At the r2SCAN meta-GGA level, a (0001) slab of Ni₃MgH₆ [R3, no. 146] (spin polarization neglected) shows a surface energy of 0.72 J m⁻².

At the PBEsol+DMFT at 600 K with a fixed double counting level, Mn2FeGe3 [Cmmm] shows a smaller of the magnetic-ion shares of the valence and conduction band edge states in DMFT, taken as 0 when no gap exists or a wide band sets it of 0.00 %.

According to r2SCAN meta-GGA, TcCs₂Cl₆ [Fm3̄m, no. 225] has a density ρ of 3.45 g/cm^3, an energy above the lowest-energy combination of other phases of -181 meV atom⁻¹ and a crystal binding energy relative to isolated atoms of 3.44 eV/atom.

According to HSE06 hybrid DFT, Sc₂OTe₂ [C2/m, no. 12] has a computed band gap Eg of 1.14 eV.

At the r2SCAN meta-GGA level, In₃Au₃Nd [Pmmn, no. 59] (remark: 4f moments left out) shows a magnetic moment per atom of 0.00 μB per atom.

At the r2SCAN meta-GGA level, a (001) slab of PtSm₂Ge₂ [C2/m, no. 12] shows a work function Φ of 3.29 eV.

According to HSE06 hybrid DFT, Mg₂P₂Se₆ [R3̄, no. 148] has a computed minimum vertical gap between the valence and conduction bands of 3.01 eV.

According to r2SCAN meta-GGA, a (0001) slab of Ba₂Cs₂O₃ [R3̄m, no. 166] has a surface energy of 0.03 J m⁻².

At the r2SCAN meta-GGA level, Si₃As₄ [P4̄3m, no. 215] shows a computed band gap Eg of 0.68 eV.

According to r²SCAN+rVV10, InNa₂Cl₅ [Cmcm, no. 63] has a formation energy from the elements of -1.75 eV/atom.

According to r2SCAN meta-GGA, Sn₂V [Fddd, no. 70] has a magnetic moment per atom of 0.00 μB per atom.

At the r2SCAN meta-GGA level, NaCl-type LiH shows a density ρ of 0.82 g/cm^3, an energy above the lowest-energy combination of other phases of -126 meV atom⁻¹ and a crystal binding energy relative to isolated atoms of 2.42 eV/atom. In experiments on LiH (Fm-3m), the density is 0.77 g/cm³ (293 K, approximate) and the cohesive energy is 112.1 kcal/mol, or 2.431 eV per atom (atomization energy per formula unit).

At the r²SCAN+rVV10 level, the (10-11) surface of TeSe [P3121] shows a surface energy of 0.26 J m⁻².

At the derived from VASP (r²SCAN) and from the RPA on formation and cohesion (on r²SCAN's orbitals) level, OsTcNb₂ [Fm3̄m, no. 225] shows a ΔEf(RPA) − ΔEf(DFT) of 0.043 eV/atom.

At the r2SCAN meta-GGA level, Ba2CoH6 [Fm-3m] shows a maximum magnetic moment on an individual atom of 0.49 μB, a μ_0M_s of 0.00 T, an absolute spin polarisation at the Fermi level of 0.00 % and an energy of the lowest non-ferromagnetic order relative to the ferromagnetic state of -19 meV per magnetic atom.

According to r2SCAN meta-GGA, BaSi₇P₁₀ [P1, no. 1] has a cell volume per atom of 20.7 Å³ per atom.

At the r2SCAN meta-GGA level, a (101̄0) slab of GaTi₃C₂ [P6₃/mmc, no. 194] shows a work function Φ of 3.86 eV.

According to r2SCAN meta-GGA, Ti4MoC5 [P63/mmc] has a modulus of elasticity in shear of 208 GPa and an E of 502 GPa.

At the r²SCAN+rVV10 level, a (112̄2) slab of LaP₃O₉·3H₂O [P6̄, no. 174] (remark: perhaps lowered by a distortion) shows a surface energy of 0.60 J m⁻².

At the r2SCAN meta-GGA level, Ti5S2 [C2/c] shows a formation energy from the elements of -0.97 eV/atom.

At the r²SCAN+rVV10 level, TiHoO₃Cl [C2/m, no. 12] (remark: 4f moments left out) shows a magnetic moment per atom of 0.00 μB per atom.

According to r²SCAN+rVV10, anti-K2NiF4-type Bi₂Ca₄O has a bulk elastic modulus of 51 GPa.

At the r2SCAN meta-GGA level, ordered Hg₀.₂Cd₀.₈S [R3m, no. 160] shows a bulk elastic modulus of 60 GPa.

According to r²SCAN+rVV10, CaBa₂I₆ [P2₁/c, no. 14] has a modulus of elasticity in shear of 9 GPa and an E of 23 GPa.

According to r²SCAN+rVV10, zinc blende GaSb has a density ρ of 5.59 g/cm^3, an energy above the lowest-energy combination of other phases of -206 meV atom⁻¹ and a crystal binding energy relative to isolated atoms of 3.12 eV/atom. When it is measured, the density is 5.61 g/cm³ (300 K) and the cohesive energy is 134 kcal/mol.

At the r2SCAN meta-GGA level, Ir₅Ru₄ [R3̄m, no. 166] shows a cell volume per atom of 13.9 Å³ per atom.

According to r2SCAN meta-GGA, Si₂C₂H₃Cl₅ [P1̄, no. 2] has a magnetic moment per atom of 0.00 μB per atom.

According to derived from diffusion Monte Carlo on cohesion (with LDA's fixed nodes) and from the RPA on formation and cohesion (on r²SCAN's orbitals), SbAsSe₃ [P2₁/c, no. 14] has a RPA underestimate of E_coh of 0.14 eV/atom.

At the r2SCAN meta-GGA level, a (101) slab of CoHf₅ [Cmcm, no. 63] (spin polarization neglected) shows a surface energy of 1.79 J m⁻².

According to r2SCAN meta-GGA, AlInO₃ [P6₃/mmc, no. 194] has a r2SCAN electronic dielectric constant of 3.61.

At the HSE06 hybrid DFT level, MnCa₂F₆ [P3̄m1, no. 164] shows a formation energy from the elements of -3.67 eV/atom.

At the r2SCAN meta-GGA level, a (202̄1) slab of GaV₄C₂ [P6₃/mmc, no. 194] shows a surface energy of 2.54 J m⁻².